Calculated properties

* EtNH2 adsorbed on hydroxylated α-Al2O3(0001), with 15.3 bridging OH per nm², not dissociated, surface concentration 0.73E14 cm-2: r2SCAN+rVV10 E_def,surf 0.05 eV, E(adsorbate in adsorbed geometry) − E(relaxed free adsorbate) 0.00 eV, adsorbate-surface interaction energy E_int at the adsorbed geometry -0.68 eV, change in nonlocal dispersion energy on adsorption -0.21 eV
* adlayer of Me-amd on Si-terminated CoSi2(111), 1.12 nm² cell, Me-amd: N,N'-dimethylacetamidinate: RPBE//rev-vdW-DF2 (remark: not checked against measurements) average formation energy per adsorbate at a coverage of 0.9 nm⁻², relative to gas-phase CH4, NH3 and H2 5.01 eV, average formation energy per adsorbate at a coverage of 1.8 nm⁻², relative to gas-phase CH4, NH3 and H2 5.24 eV, average formation energy per adsorbate at a coverage of 2.7 nm⁻², relative to gas-phase CH4, NH3 and H2 5.54 eV, average formation energy per adsorbate at a coverage of 3.6 nm⁻², relative to gas-phase CH4, NH3 and H2 6.08 eV
* the reaction cyclo[CCH2CH2CH(O)CHCH2CH2CH]* → cyclo[CCH(O)CH2CH2CCHCH2CH2]* + H* on Ru(0001): harmonic transition-state theory on optB88-vdW//rev-vdW-DF2 (remark: the same calculation in rev-vdW-DF2 missed its lab check on barriers) log10 of the forward rate constant in s⁻¹ at 200 °C 10.9, log10 of the forward rate constant in s⁻¹ at 300 °C 11.4, log10 of the forward rate constant in s⁻¹ at 400 °C 11.7, base-10 logarithm of the per-site reverse rate constant in s⁻¹ at 300 °C and unit coverages 8.6
* a-InGaZnO4 at a low density of 4.75 g/cm³, O atom (bonded to 1 In and 2 Ga; 3.92 Å from the defect) at interstitial H (charge -1; as a hydroxyl; nearest metals In at 2.7 Å, In at 2.8 Å, In at 2.8 Å, Ga at 2.8 Å and Ga at 2.9 Å): r2SCAN (remark: such values missed their lab check; a learned potential made the glass; it may ionize in a larger cell; metals trap two of the electrons, and in HSE06 such forms are almost never as stable as charge +1; includes a lasting rearrangement of the glass) ¹⁷O QCC (C_Q) 5.07 MHz, asymmetry parameter of the nuclear quadrupole interaction 0.82
* zincblende boron phosphide (space group No. 216), As interstitial defect, charge -1, defect conc. 1E20 cm-3, w/o free-carrier scattering: HSE06 (partly with r2SCAN force constants) + T-matrix and Boltzmann transport (remark: the same calculation in r2SCAN missed its lab check on dopants that give free carriers; from a small supercell, whose images affect the defect strongly) phonon thermal conductivity at 300 K including only the defect's force-constant perturbation and not its mass 216 W/m-K
* aqueous [Ge(C4H4O6)(OH)2(H2O)], trigonal bipyramidal, singlet, ligand bound by 1 alcohol O and 1 carboxyl O, protonated at alcohol O and carboxyl O; ligand, in any protonation state: L-tartrate: B3LYP-D4/C-PCM with no outer waters maximum harmonic vibrational wavenumber 3788 1/cm
* Hf(NMe2)4 adsorbed on hydroxylated wurtzite ZnO(0001), with 5.6 bridging OH per nm², not dissociated, surface concentration 0.92E14 cm-2: r2SCAN+rVV10 (remark: the slab has an unscreened polarization field; a bond of the surface opens) E_def,surf 2.12 eV, E(adsorbate in adsorbed geometry) − E(relaxed free adsorbate) 2.20 eV, adsorbate-surface interaction energy E_int at the adsorbed geometry -7.66 eV, change in nonlocal dispersion energy on adsorption -1.06 eV
* Cl on O's site in amorphous In-Ga-Zn oxide (In:Ga:Zn = 1:3:2), at an O site originally bonded to Ga at 1.84 Å, Ga at 1.85 Å, Zn at 1.99 Å: r2SCAN (remark: a learned potential made the glass; not checked against measurements; one site in one model) reaction energy for filling the oxygen vacancy with ½Cl2 (charge state 0 → +1, Fermi level at the CBM, negative if favorable) -1.88 eV, reaction energy for filling the oxygen vacancy with ½Cl2 (charge state +2 → +1, Fermi level at the CBM, negative if favorable) -2.17 eV